r²SCAN run on rhombohedral Ga4InSb5 (space group R3m), P = 3 GPa finished: theoretical band-gap energy = 0.36 eV
sX-LDA run on tetragonal BiPb2Sr (space group P4/mmm), (110)-plane biaxial strain: +1.6% finished: theoretical band-gap energy = 0.00 eV
GGA-PBEsol run on monoclinic Nb2TiSrO8 (space group C2/m) finished: theoretical band-gap energy = 2.86 eV
HSE run on PtB (space group Cmcm) finished: theoretical band-gap energy = 0.00 eV